Crystal	Symmetry	Functional	Remark	Result	experiment
akimotoite (magnesium metasilicate)	-	r²SCAN	-	m_e* 0.41 m0	-
Ti4PbC2Bi	P-6m2	linear response in PBEsol	-	total EPC strength 0.34	-
magnesium selenate (MgSeO4)	Cmmm, orthorhombic	r²SCAN	-	net magnetization 0.00 μB/atom	-
Cs2HfSe3 (cesium hafnium selenide)	Cmcm, orthorhombic	r²SCAN+rVV10	-	theoretical bandgap energy 1.89 eV	-
CsBeI3 (cesium beryllium iodide)	R3m, rhombohedral	r²SCAN	-	crystal density 3.87 g/cm3; E_hull (compound itself excluded from the hull) 30 meV/atom; cohesive energy E_c 2.77 eV per atom	-
ordered K0.5Li0.5BiO2	C2, monoclinic	HSE	-	theoretical bandgap energy 2.70 eV	-
AgBiSbAs5P8	Pnma	r²SCAN	-	theoretical bandgap energy 1.62 eV	-
K2NiB2S5	P2/c	r²SCAN	-	volume 25.4 A^3/atom	-
Sc2AlSi2 (scandium aluminum silicide)	Immm, orthorhombic	GGA-PBEsol	-	formation energy from the elements -0.76 eV per atom	-
NaZnP (sodium zinc phosphide)	Pnma, orthorhombic	HSE	-	theoretical bandgap energy 2.04 eV	-
Na2(NO3)I	R32, rhombohedral	BSE on r²SCAN	-	X-ray linear dichroism (XLD) at the oxygen K edge 7.188 Mb; E_CBM − E_peak for the first O K-edge XANES peak (BSE) 5.1 eV	-
Mg2ThSiN4	I-42m, tetragonal	r²SCAN	without LO-TO splitting	top zone-centre optical mode 757 cm^-1	-
La2MgO4	Cmce	r²SCAN+rVV10, averaged at 300 K	-	average hole effective mass 2.75 m0	-
HoIrGe2	Immm	r²SCAN	4f moments left out	net magnetization 0.00 μB/atom	-
Y-Zn-Al compound YZn10Al2	Immm, orthorhombic	r²SCAN+rVV10, from the Fermi surface	-	mean free-carrier plasma frequency ω_pl 5.25 eV	-
zinc-blende GaN	F-43m	HSE	-	theoretical direct band gap 3.00 eV; crystal density 6.11 g/cm3; E_hull (compound itself excluded from the hull) 9 meV/atom	band gap = 3.3 eV (zincblende, 0 K, direct), density = 6.095 g/cm³ (zincblende)